Compound, Case, Theory, Remark, Result
initially adsorbate-free p(2×2) asymmetric-dimer Si(100) slab with F added at an areal density of 13.5 nm⁻², "one impact of a neutral 15 eV Ar atom, normally incident, aim offset 0.1 Å from the highest Si atom, line passing F (0.8 Å above the top) at 1.30 Å and F (0.6 Å above the top) at 1.50 Å, slab 0 K, depth origin at the host's highest atom, increasing downward, negative above", r2SCAN molecular dynamics, "one trajectory, not a mean", projectile depth after 1.3 fs -3.76 Å; projectile depth after 8.9 fs -3.12 Å; projectile depth after 16.6 fs -2.48 Å; projectile depth after 26.3 fs -1.80 Å; projectile depth after 30.1 fs -1.63 Å; projectile depth after 52.3 fs -1.65 Å
siloxane-terminated bare α-quartz SiO2(0001), "one impact of a neutral 25 eV Ar atom, normal incidence, impact parameters 1.66 Å to top-layer O and 1.59 Å to O at depth 0.2 Å, slab at 0 K, depth measured from the topmost host atom, positive inward", r2SCAN molecular dynamics, "one trajectory, not a mean", projectile depth after 35.6 fs 0.32 Å; projectile depth after 44.5 fs 0.93 Å; projectile depth after 91 fs 3.18 Å; projectile depth after 222.3 fs 4.34 Å; projectile depth after 348.3 fs 4.18 Å; projectile depth after 516.3 fs 3.93 Å
"initially bare W(110), after adding 14.2 F per nm²", "one impact of a neutral 15 eV Ar atom, incident along the normal, aimed at a point 0.1 Å from the middle of the widest gap between the top atoms, on a line that passes 1.92 Å from F 1.6 Å above the top and 1.74 Å from F 1.2 Å above the top, slab at 0 K, depths below the host's highest atom, negative above it", r2SCAN molecular dynamics, "one trajectory, not a mean", projectile depth after 1.3 fs -4.22 Å; projectile depth after 8.9 fs -3.57 Å; projectile depth after 16.6 fs -2.93 Å; projectile depth after 24.4 fs -2.32 Å; projectile depth after 35 fs -1.65 Å; projectile depth after 41.5 fs -1.42 Å
"reconstructed, unterminated β-Si3N4(0001) slab", "one impact of a neutral 25 eV Cl atom, normal incidence, aimed 0.1 Å from the highest Si atom, along a line passing 0.10 Å from Si 0.6 Å below the top and 1.66 Å from N at the top, slab at 0 K, depths measured down from the host's highest atom, negative above it", r2SCAN molecular dynamics, "one trajectory, not a mean", projectile depth after 0.8 fs -3.16 Å; projectile depth after 6.1 fs -2.53 Å; projectile depth after 11.5 fs -1.90 Å; projectile depth after 16.8 fs -1.27 Å; projectile depth after 22.3 fs -0.75 Å; projectile depth after 29.6 fs -0.65 Å
free-standing SLG, "one impact of a neutral 15 eV Ar atom, incident along the normal, aimed at a point 0.1 Å from the highest C atom, on a line that passes 0.10 Å from C at the top and 1.36 Å from C at the top, slab at 0 K, depths below the host's highest atom, negative above it", r2SCAN molecular dynamics, "one trajectory, not a mean", projectile depth after 1.3 fs -3.44 Å; projectile depth after 8.9 fs -2.79 Å; projectile depth after 16.8 fs -2.14 Å; projectile depth after 28.6 fs -1.40 Å; projectile depth after 70.2 fs -1.67 Å; projectile depth after 98.8 fs -2.27 Å
bare amorphous InGaZnO4, "one impact of a neutral 15 eV Ar atom, incident normal to the surface, aimed at a point 0.1 Å from the highest In atom, on a line 1.69 Å from O at the top and 0.10 Å from In 1.2 Å under the top, slab at 0 K, depths below the host's highest atom, with negative values above it", r2SCAN molecular dynamics, "one trajectory, not a mean; a learned potential made the glass", projectile depth after 1.3 fs -2.94 Å; projectile depth after 8.9 fs -2.29 Å; projectile depth after 16.6 fs -1.64 Å; projectile depth after 24.6 fs -1.00 Å; projectile depth after 34.4 fs -0.47 Å; projectile depth after 38.1 fs -0.44 Å